{"formula": "amorphous InGaZnO4 of low density (5.53 g/cm³)", "case": "O vacancy holding one H (charge 0; with one electron trapped on metals)", "xc": "LAK on r2SCAN geometries", "remark": "not checked against measurements; a learned potential made the glass; such forms are almost never the stable ones; some sites may ionize in a larger cell", "site-averaged root-mean-square width of the overall ESR hyperfine envelope from In, Ga and H nuclei (16 sites) [mT]": 462.0, "σ of the entire EPR pattern (In, Ga and H hfs), min of 16 sites [mT]": 57.4, "SD of the complete ESR hyperfine pattern from In, Ga and H (maximum of 16 sites) [mT]": 934.0, "1σ spread among 16 sites in the standard deviation of the whole electron spin resonance pattern due to indium, gallium and hydrogen hyperfine splittings [mT]": 202.2}
{"formula": "amorphous In-Ga-Zn-O (In:Ga:Zn = 1:3:6)", "case": "O vacancy holding one H (charge 0; as H on metal; the missing O was bonded to 1 Ga and 3 Zn; nearest metals Ga at 1.8 Å, Zn at 1.9 Å, Zn at 2.4 Å, Zn at 2.7 Å and Ga at 2.9 Å)", "xc": "LAK on r2SCAN geometries", "remark": "not checked against measurements; a learned potential made the glass; it may ionize in a larger cell; this form is never the stable one in HSE06", "standard deviation of the full EPR spectrum due to In, Ga and H hyperfine splittings [mT]": 67.8, "standard deviation of the complete electron paramagnetic resonance line shape from hyperfine coupling to all indium, gallium and hydrogen nuclei but the single largest contributor [mT]": 41.0, "unpaired-spin participation ratio relative to the cell size (about 150 atoms)": 0.059}
{"formula": "amorphous In-Ga-Zn oxide (In:Ga:Zn = 5:1:6)", "case": "O vacancy (charge +1; the missing O was bonded to 1 In, 1 Ga and 2 Zn; nearest metals Zn at 1.8 Å, Zn at 1.8 Å, In at 2.6 Å, Ga at 2.9 Å and Zn at 3.5 Å)", "xc": "LAK on r2SCAN geometries", "remark": "not checked against measurements; a learned potential made the glass; it may ionize in a larger cell; this form is never the stable one in HSE06", "standard deviation of the full EPR spectrum due to In, Ga and H hyperfine splittings [mT]": 13.0, "standard deviation of the complete electron paramagnetic resonance line shape from hyperfine coupling to all indium, gallium and hydrogen nuclei but the single largest contributor [mT]": 10.6, "unpaired-spin participation ratio relative to the cell size (about 160 atoms)": 0.070}
{"formula": "Ga2O3 in the amorphous state", "case": "O vacancy (charge +1; the missing O was bonded to 3 Ga; nearest metals Ga at 1.6 Å, Ga at 2.8 Å, Ga at 2.9 Å, Ga at 3.2 Å and Ga at 3.3 Å)", "xc": "LAK on r2SCAN geometries", "remark": "not checked against measurements; a learned potential made the glass; this form is never the stable one in HSE06", "standard deviation of the full EPR spectrum due to In, Ga and H hyperfine splittings [mT]": 218.8, "standard deviation of the complete electron paramagnetic resonance line shape from hyperfine coupling to all indium, gallium and hydrogen nuclei but the single largest contributor [mT]": 6.3, "unpaired-spin participation ratio relative to the cell size (about 180 atoms)": 0.019}